{"formula": "MgCdSe2", "sg": "R3m, rhombohedral", "case": "neutral missing selenium atom (next to 3 Cd and 1 Mg), 28-atom cell, chemical potentials of the pure elements", "xc": "DFT (LDA)", "remark": "doubtful: it includes the strain energy of another functional's geometry", "E_f [eV]": 2.99}
{"formula": "CdInGaO4", "sg": "Imma, orthorhombic", "case": "neutral missing cadmium atom, 28-atom cell, chemical potentials of the pure elements", "xc": "DFT-PBEsol", "remark": "doubtful: it includes the strain energy of another functional's geometry", "E_f [eV]": 5.70}